First-principles data

## H2 on clean Co(0001), undissociated, 1.19 molecules/nm²
RPBE results
remark: partly dissociated, with a bond stretched by over 18%; at best metastable, as a reacted form is lower in r2SCAN+rVV10
shortest bond from adsorbate H to surface Co: 1.63 angstrom